With GGA-PBEsol, we obtain for the band of the O-H stretch of OH bonded to Si (the higher in wavenumber of 2 such; one mode per cell) at the reacting site after the step Y-O-H* + HfCl4 → Y-O-HfCl3* + HCl (earlier: YCp3 binds at O-H and loses Cp as CpH, then H2O replaces the grafted group's Cp with OH, releasing CpH (twice)) on α-cristobalite SiO<sub>2</sub>(101) slab bearing 4.9 single silanols (≡Si-OH) per square nanometer of surface (1.6 nm² cell) (remark: not checked against measurements; another conformer than in r2SCAN+rVV10; one OH had gained or lost an atom beforehand, which the equation doesn't show; the product may have lower forms) an infrared intensity (per cell, field normal to the surface) of 44 km/mol.